Within r2SCAN+rVV10, P-3m1 La2O3(0001) on P-6m2 InSe(0001) is found to have a work of separation W_sep of 0.421 J m⁻², a closest atomic contact across the interface of 3.37 Å and an interface dipole (ID) of 0.0949 eV. Pm-3n V3Ge(111) on Fm-3m Cu(111) was studied in r2SCAN+rVV10, where its work of separation W_sep equals 3.43 J m⁻², its closest atomic contact across the interface equals 2.47 Å and its work function of V3Ge minus that of Cu equals -1.00 eV. cubic RuAl (111) covered by δ-Ni2Si (001), fit 4 was studied in r2SCAN+rVV10, where its work of separation W_sep equals 5.16 J m⁻², its closest atomic contact across the interface equals 2.31 Å and its work function of Ni2Si minus that of RuAl equals 0.418 eV. Within r2SCAN+rVV10, hexagonal MoSe2 (0001) covered by c-BN (110) is found to have a work of separation W_sep of 0.334 J m⁻², a closest atomic contact across the interface of 3.25 Å and an interface dipole (ID) of -0.0130 eV. bcc W (110) covered by ε-Cu15Si4 (110) was studied in r2SCAN+rVV10, where its work of separation W_sep equals 4.16 J m⁻², its closest atomic contact across the interface equals 2.51 Å and its work function of Cu15Si4 minus that of W equals -0.500 eV. Within r2SCAN+rVV10, β-BaO2H2 (001) covered by tetragonal BaS3 (101) is found to have a work of separation W_sep of 0.767 J m⁻² and a closest atomic contact across the interface of 2.41 Å. Within r2SCAN+rVV10, rhombohedral NaHoS2 (0001) covered by tetragonal Ta2Se (001) (remark: this method failed a lab check: work of separation) is found to have a work of separation W_sep of 0.344 J m⁻². Within r2SCAN+rVV10, rhombohedral KLaO2 (10-14) covered by tetragonal Co2B (211) (remark: this method failed a lab check: work of separation) is found to have a work of separation W_sep of 1.33 J m⁻². Pnma Cr3C2(001) on P-4m2 InGaSb2(100) [zincblende (110)], fit 2 was studied in r2SCAN+rVV10 (remark: this method failed a lab check: work of separation), where its work of separation W_sep equals 2.11 J m⁻². β′-TaRu (110) covered by fcc Au (111) was studied in r2SCAN+rVV10, where its work of separation W_sep equals 3.44 J m⁻², its closest atomic contact across the interface equals 2.67 Å and its work function of Au minus that of TaRu equals 0.465 eV. P-3m1 Co2AlSi2(01-11) on Fm-3m CrN(100) was studied in r2SCAN+rVV10 (remark: this method failed a lab check: work of separation), where its work of separation W_sep equals 2.33 J m⁻². Pm-3m NdCd(111) on P-3m1 SrMg2N2(0001) was studied in r2SCAN+rVV10 (remark: this method failed a lab check: work of separation), where its work of separation W_sep equals 1.29 J m⁻².